Calculated properties

We ran r2SCAN on Ti6Ge5 (space group Ibam) and found that its phonon-limited resistivity at 300 K is 173 μΩ cm.